First-principles data

Crystal; Symmetry; Case; Method; Ti displacement from the ideal lattice site [angstrom]
4H-SiC; P6₃mc; titanium substituting for carbon, 4H, h-site C, charge +1, 1 unpaired electron, Ti relaxed away from the site, interstitial-plus-vacancy-like; r²SCAN; 1.47